compound & space group & case & method & result \\
\hline
GeSi$_3$O$_8$ & C2 & - & DFT-r2SCAN & lattice constant a 7.053 Å; lattice constant b 7.044 Å; lattice constant c 6.922 Å \\
BiSbSeTe$_2$ & C2/m & - & r2SCAN+D3(BJ) & lattice constant a 20.58 Å; lattice constant b 4.248 Å; lattice constant c 7.372 Å; density 6.902 g/cm³; mean distance to the nearest neighbour 2.975 Å; β of the conventional cell 96.88 ° \\
Zn$_3$S$_2$Se & Cc & - & DFT (LDA) & lattice constant a 6.581 Å; lattice constant b 11.40 Å; lattice constant c 6.578 Å; density 4.841 g/cm³; mean distance to the nearest neighbour 2.305 Å; β of the conventional cell 109.4 ° \\
laitakarite (Bi$_4$Se$_3$) & - & tin substituting for bismuth (next to 6 Se), 1 in 16 & PBE+D3(BJ) & lattice constant a 4.233 Å; lattice constant c 40.05 Å; mean distance from the doped site to its 6 nearest neighbours 2.984 Å; change in volume per atom -0.500 % \\